Computed values

With HSE06, we obtain for B2 iron monosilicide (+1% biaxial strain in the (111) plane) an E$_{strained}$ − E$_{unstrained}$ of 2.243 meV/atom and a mean in-plane normal stress in the tension-positive convention of 3.563 GPa.
Calculations on tetragonal Mg$_{2}$Ti$_{2}$Ir$_{2}$InAl (space group P$\bar{4}$m2, no. 115) (-1% biaxial strain in the (001) plane) with MACE-MPA-0 (machine-learned potential) yield an E$_{strained}$ − E$_{unstrained}$ of 0.931 meV/atom and a mean in-plane normal stress in the tension-positive convention of -0.931 GPa.
With PBEsol, we obtain for rock-salt nickel oxide (-0.8% biaxial strain in the (001) plane) (remark: not the ground state; doubtful) an E$_{strained}$ − E$_{unstrained}$ of 1.038 meV/atom and a mean in-plane normal stress in the tension-positive convention of -2.159 GPa.
Calculations on trigonal Ga$_{4}$AlBAs$_{6}$ (space group P3m1, no. 156) (+2% biaxial strain in the (11-20) plane, other dimensions held) with SevenNet-0 (machine-learned potential) yield an E$_{strained}$ − E$_{unstrained}$ of 7.890 meV/atom and a mean in-plane normal stress in the tension-positive convention of 2.819 GPa.
With PBEsol, we obtain for monoclinic trizinc diantimonide (Zn$_{3}$Sb$_{2}$) (space group C2/m, no. 12) (+2.4% biaxial strain in the (010) plane) an E$_{strained}$ − E$_{unstrained}$ of 7.400 meV/atom and a mean in-plane normal stress in the tension-positive convention of 2.076 GPa.
Calculations on tetragonal strontium calcium platinum antimonide (SrCaPt$_{4}$Sb$_{4}$) (space group P4mm, no. 99) (+1.5% biaxial strain in the (001) plane) with MACE-MPA-0 (machine-learned potential) yield an E$_{strained}$ − E$_{unstrained}$ of 2.129 meV/atom and a mean in-plane normal stress in the tension-positive convention of 0.955 GPa.
With PBEsol, we obtain for stannite copper cadmium germanium selenide (+2% biaxial strain in the (001) plane, other dimensions held) an E$_{strained}$ − E$_{unstrained}$ of 7.007 meV/atom.
With PBEsol, we obtain for monoclinic CuBi$_{2}$S$_{3}$F (space group P2$_{1}$/m, no. 11) (-1% uniaxial strain along [010]) an E$_{strained}$ − E$_{unstrained}$ of 0.268 meV/atom and a uniaxial stress (+ tensile, − compressive) of -0.327 GPa.
Calculations on rhombohedral bismuth ferrite (space group R3c, no. 161) (+2% biaxial strain in the (11-20) plane) with SevenNet-l3i5 (machine-learned potential) yield an E$_{strained}$ − E$_{unstrained}$ of 4.594 meV/atom and a mean in-plane normal stress in the tension-positive convention of 2.756 GPa.
Calculations on tetragonal uranium bismuth telluride (UBiTe) (space group P4/nmm, no. 129) (+3% biaxial strain in the (001) plane) with PET-OMat-S (machine-learned potential) yield an E$_{strained}$ − E$_{unstrained}$ of 18.44 meV/atom and a mean in-plane normal stress in the tension-positive convention of 3.125 GPa.
Calculations on Mn5Fe2Ni7 (space group P4/mmm) (+2.4% biaxial strain in the (001) plane) with PBEsol (remark: doubtful) yield an E$_{strained}$ − E$_{unstrained}$ of 9.190 meV/atom.
With MACE-MPA-0 (machine-learned potential), we obtain for Nb2W5 (space group R-3m) (+2% biaxial strain in the (11-20) plane, other dimensions held) an E$_{strained}$ − E$_{unstrained}$ of 27.32 meV/atom and a mean in-plane normal stress in the tension-positive convention of 12.32 GPa.
Calculations on orthorhombic vanadium cobalt silicide (VCoSi) (space group Pnma, no. 62) (+2% biaxial strain in the (010) plane) with r2SCAN (remark: doubtful) yield an E$_{strained}$ − E$_{unstrained}$ of 9.109 meV/atom.
Calculations on trigonal cesium hexafluororhenate(IV) (Cs$_{2}$ReF$_{6}$) (space group P$\bar{3}$m1, no. 164) (+0.75% biaxial strain in the (0001) plane) with CHGNet 0.3.0 (machine-learned potential) yield an E$_{strained}$ − E$_{unstrained}$ of 0.246 meV/atom and a mean in-plane normal stress in the tension-positive convention of 0.246 GPa.
With r2SCAN, we obtain for monoclinic dibarium trisilicate (Ba$_{2}$Si$_{3}$O$_{8}$) (space group P2$_{1}$, no. 4) (+1.5% biaxial strain in the (001) plane, other dimensions held) an E$_{strained}$ − E$_{unstrained}$ of 2.916 meV/atom and a mean in-plane normal stress in the tension-positive convention of 1.921 GPa.
Calculations on rhombohedral AuSbO$_{2}$ (space group R$\bar{3}$m, no. 166) (-3% biaxial strain in the (0001) plane, other dimensions held) with PBEsol yield an E$_{strained}$ − E$_{unstrained}$ of 22.02 meV/atom and a mean in-plane normal stress in the tension-positive convention of -7.023 GPa.
Calculations on rhombohedral Bi$_{2}$TeI (space group R$\bar{3}$m, no. 166) (-0.8% biaxial strain in the (0001) plane) with LDA yield an E$_{strained}$ − E$_{unstrained}$ of 0.698 meV/atom and a mean in-plane normal stress in the tension-positive convention of -0.415 GPa.
With r2SCAN, we obtain for cubic Ca$_{8}$Co intermetallic (space group Fm$\bar{3}$m, no. 225) (-1.5% uniaxial strain along [110]) an E$_{strained}$ − E$_{unstrained}$ of 0.847 meV/atom and a uniaxial stress (+ tensile, − compressive) of -0.487 GPa.
With MACE-MPA-0 (machine-learned potential), we obtain for orthorhombic strontium tin silicide (Sr$_{4}$Sn$_{3}$Si) (space group Pmm2, no. 25) (+3% uniaxial strain along [001]) an E$_{strained}$ − E$_{unstrained}$ of 5.562 meV/atom and a uniaxial stress (+ tensile, − compressive) of 1.736 GPa.
With PET-MAD-S 1.6+D3(BJ) (machine-learned potential), we obtain for PbCd4Se5 (space group Imm2) (-3% uniaxial strain along [001]) an E$_{strained}$ − E$_{unstrained}$ of 0.884 meV/atom and a uniaxial stress (+ tensile, − compressive) of -0.286 GPa.
Calculations on PbGeSi (space group P-3m1) (-1.2% biaxial strain in the (0001) plane) with HSE06 (remark: doubtful) yield an E$_{strained}$ − E$_{unstrained}$ of 1.358 meV/atom.
With PBEsol, we obtain for cubic SrPbGe$_{2}$O$_{6}$ (space group Fm$\bar{3}$m, no. 225) (+1.5% uniaxial strain along [111], other dimensions held) an E$_{strained}$ − E$_{unstrained}$ of 2.698 meV/atom and a uniaxial stress (+ tensile, − compressive) of 5.404 GPa.
Calculations on tetragonal Mg$_{5}$NiIn intermetallic (space group P4/mmm, no. 123) (+0.75% biaxial strain in the (001) plane) with r2SCAN (remark: doubtful) yield an E$_{strained}$ − E$_{unstrained}$ of 0.374 meV/atom.
Calculations on hexagonal Co$_{7}$Ag intermetallic (space group P$\bar{6}$m2, no. 187) (+2.4% uniaxial strain along [11-20], other dimensions held) with MACE-MPA-0 (machine-learned potential) yield an E$_{strained}$ − E$_{unstrained}$ of 5.462 meV/atom and a uniaxial stress (+ tensile, − compressive) of 5.935 GPa.
With PET-OMat-S (machine-learned potential), we obtain for rhombohedral ScPdCu$_{3}$Ni intermetallic (space group R3m, no. 160) (+1.5% biaxial strain in the (0001) plane) an E$_{strained}$ − E$_{unstrained}$ of 4.114 meV/atom and a mean in-plane normal stress in the tension-positive convention of 3.179 GPa.
Calculations on KLaSn2O6 (space group I-42m) (+2% biaxial strain in the (001) plane, other dimensions held) with MACE-MPA-0 (machine-learned potential) yield an E$_{strained}$ − E$_{unstrained}$ of 9.792 meV/atom and a mean in-plane normal stress in the tension-positive convention of 5.458 GPa.
With AM05, we obtain for chalcopyrite CdSnAs2 (space group I-42d) (+1.5% biaxial strain in the (001) plane) an E$_{strained}$ − E$_{unstrained}$ of 2.220 meV/atom and a mean in-plane normal stress in the tension-positive convention of 0.985 GPa.
With PBEsol, we obtain for In3GaAs2Sb2 (space group Pmm2) (+0.5% uniaxial strain along [010]) an E$_{strained}$ − E$_{unstrained}$ of 0.099 meV/atom and a uniaxial stress (+ tensile, − compressive) of 0.344 GPa.
Calculations on L12 Pt$_{3}$Al (+2% biaxial strain in the (111) plane, other dimensions held) with r2SCAN (remark: doubtful) yield an E$_{strained}$ − E$_{unstrained}$ of 19.84 meV/atom.
With SevenNet-l3i5 (machine-learned potential), we obtain for cubic tetracobalt nitride (Co$_{4}$N) (space group Pm$\bar{3}$m, no. 221) (+2.25% biaxial strain in the (001) plane) an E$_{strained}$ − E$_{unstrained}$ of 7.317 meV/atom and a mean in-plane normal stress in the tension-positive convention of 5.295 GPa.
Calculations on Na3AuTe2 (space group I4_132) (+3.6% uniaxial deformation along [111], cell otherwise fixed) with PBEsol yield an E$_{strained}$ − E$_{unstrained}$ of 2.744 meV/atom and a uniaxial stress (+ tensile, − compressive) of 0.937 GPa.
Calculations on tetragonal dimolybdenum boride (+1% uniaxial strain along [001], other dimensions held) with PET-OMAD-S (machine-learned potential) yield an E$_{strained}$ − E$_{unstrained}$ of 1.519 meV/atom and a uniaxial stress (+ tensile, − compressive) of 4.059 GPa.